Simulation summary

optB88-vdW//rev-vdW-DF2 gives Co(CO)3(NO)(a) → Co(CO)3(a) + NO(a) on Si-terminated CoSi2(111) with 2.7 adsorbed N(CH3)2 per nm² (1.12 nm² surface supercell) (remark: the same calculation in rev-vdW-DF2 missed its lab check on clean surfaces' barriers; any barrier to entering the layer is left out; DFT didn't follow the whole path) an energy of the transition state relative to the gas-phase reactant of -0.60 eV. rev-vdW-DF2 gives adsorbed SiH3N(CH3)2 → adsorbed SiH2N(CH3)2 + adsorbed H on Co/Si-terminated CoSi(100) bearing 2.6 acac ligands per nm² (1.56 nm² cell, acac: acetylacetonate) (remark: this method missed its lab check on clean surfaces' barriers; any barrier to entering the layer is left out) an energy of the transition state relative to the gas-phase reactant of -0.23 eV. RPBE//rev-vdW-DF2 gives the dissociation step Ir(CH2CHCH2)(CO)3(ad) → Ir(CO)3(ad) + CH2CHCH2(ad) on Ir(211) precovered with 2.2 × 10¹⁴ CH2CHCH2/cm² (1.82 nm² surface supercell) (remark: only an estimate, as no saddle converged) an energy of the transition state relative to the gas-phase reactant of -0.19 eV and an energy of the transition state less that on the clean surface, both relative to the gas of 1.26 eV. RPBE//rev-vdW-DF2 gives AlCl3(ads) → AlCl2(ads) + Cl(ads) on Al-terminated Al3Ti(110) at an Cl precoverage of 10.0 nm⁻² (1.4 nm² surface supercell) (remark: the layer has a lower arrangement that the search missed; the surface itself rearranges; the layer rearranges into a higher form than its reference, and a lower one may exist; may include a further rebuilding of the surface; only an estimate, as no saddle converged; a reactant or product has no intact minimum) an energy of the transition state relative to the gas-phase reactant of 4.34 eV and an energy of the transition state less that on the clean surface, both relative to the gas of 5.31 eV. optB88-vdW//rev-vdW-DF2 predicts that the reaction Mo(CH2CHCH2)Cp(CO)2* → Mo(cyclo[CCHCHCHCH])(CH2CHCH2)(CO)2* + H* on Mo(321) precovered with 6.6 CO per nm² (1.67 nm² cell) (remark: the same calculation in rev-vdW-DF2 missed its lab check on clean surfaces' barriers; the barrier may be far too high, as the path may not begin at the reactant's lowest pose; the barrier may be too low, as DFT didn't follow the whole path; any barrier to entering the layer is left out) has an energy of the transition state relative to the gas-phase reactant of -2.02 eV. RPBE//rev-vdW-DF2 predicts that SiHCl3(ads) → SiHCl2(ads) + Cl(ads) on Si-terminated NbSi2(10-12), CH3-precovered at 7.8 nm⁻² (1.53 nm² surface supercell) (remark: the barrier may be too high, as the path starts above the reactants' lowest state; the surface itself rearranges; the layer rearranges into a higher form than its reference, and a lower one may exist; may include a further rebuilding of the surface; the barrier may be too low, as DFT didn't follow the whole path) has an energy of the transition state relative to the gas-phase reactant of 3.15 eV. rev-vdW-DF2 gives the surface reaction N2H4(ads) → 2 NH2(ads) on Rh(211) with 1.7 preadsorbed Cp ligands per nm² (1.78 nm² surface supercell) (remark: this method missed its lab check on clean surfaces' barriers; the search may have missed a lower arrangement of the layer; any barrier to entering the layer is left out) an energy of the transition state relative to the gas-phase reactant of -1.13 eV. r²SCAN+rVV10//rev-vdW-DF2 gives the reaction Ru(CH2CHCHCH2)(PhEt)* → Ru(CH2CHCHCH2)* + PhEt* on Ru(10-15) precovered with 5.9 CO per nm² (1.69 nm² cell, PhEt: ethylbenzene) (remark: the same calculation in rev-vdW-DF2 missed its lab check on clean surfaces' barriers; any barrier to entering the layer is left out; the saddle is mainly another motion than the bond's breaking; the top lies below the separated reactants or products) an energy of the transition state relative to the gas-phase reactant of -4.56 eV. optB88-vdW//rev-vdW-DF2 gives the reaction RhF6* → RhF5* + F* on Si-terminated MnP-type RhSi(011) (axes b < a < c) precovered with 7.6 Cl per nm² (1.58 nm² surface supercell) (remark: the same calculation in rev-vdW-DF2 missed its lab check on clean surfaces' barriers; the layer rearranges into a higher form than its reference, and a lower one may exist; any barrier to entering the layer is left out) an energy of the transition state relative to the gas-phase reactant of -4.44 eV. RPBE//rev-vdW-DF2 gives the elementary step MoOCl4* → MoCl4* + O* on the Si termination of Mo3Si(110) at 14.8 nm⁻² H precoverage (1.35 nm² surface supercell) (remark: the saddle has no imaginary mode on a rigid slab; the layer rearranges into a higher form than its reference, and a lower one may exist; any barrier to entering the layer is left out; the saddle is mainly another motion than the bond's breaking) an energy of the transition state relative to the gas-phase reactant of -0.21 eV. optB88-vdW//rev-vdW-DF2 gives the reaction HCl* → Cl* + H* on Si-terminated tetragonal WSi2(112) precovered with 7.2 N per nm² (1.24 nm² cell) (remark: the same calculation in rev-vdW-DF2 missed its lab check on clean surfaces' barriers; the saddle has no imaginary mode on a rigid slab; the surface itself rearranges; any barrier to entering the layer is left out) an energy of the transition state relative to the gas-phase reactant of -0.24 eV. rev-vdW-DF2 gives the reaction AlH3(N(CH3)3)* → AlH3* + N(CH3)3* on Al-terminated RuAl(100) precovered with 2.5 Me-amd per nm² (1.61 nm² cell, Me-amd: N,N'-dimethylacetamidinate) (remark: this method missed its lab check on clean surfaces' barriers; any barrier to entering the layer is left out; only an estimate, as no saddle converged) an energy of the transition state relative to the gas-phase reactant of -1.16 eV. RPBE//rev-vdW-DF2 predicts that hydrogen atom transfer from adsorbed SiH3N(C(CH3)(NCH(CH3)2))(CH(CH3)2) to the Cu(111) surface leaving adsorbed SiH2N(C(CH3)(NCH(CH3)2))(CH(CH3)2) has an energy of the transition state relative to the gas-phase reactant of 1.37 eV. rev-vdW-DF2 gives the reaction AlI3* → AlI2* + I* on Al/Sc-terminated Al3Sc(111) precovered with 8.6 Cl per nm² (1.16 nm² cell) (remark: this method missed its lab check on clean surfaces' barriers; the saddle has no imaginary mode on a rigid slab; any barrier to entering the layer is left out) an energy of the transition state relative to the gas-phase reactant of 0.19 eV. optB88-vdW//rev-vdW-DF2 gives the reaction Ni(EtCp)2* → Ni(EtCp)* + (EtCp)* on Ni/Si-terminated NiSi(111) precovered with 2.6 N(CH3)2 per nm² (1.54 nm² surface supercell) (remark: the same calculation in rev-vdW-DF2 missed its lab check on clean surfaces' barriers; a lower path may have been missed; any barrier to entering the layer is left out; only an estimate, as no saddle converged) an energy of the transition state relative to the gas-phase reactant of -0.41 eV. RPBE//rev-vdW-DF2 gives the reaction Ti(CH3)2Cp2* → Ti(CH3)2(Cp)* + (Cp)* on Si-terminated C54-TiSi2(111) precovered with 2.8 (Cp) per nm² (1.82 nm² surface supercell) an energy of the transition state relative to the gas-phase reactant of 3.63 eV and an energy of the transition state less that on the clean surface, both relative to the gas of 1.72 eV.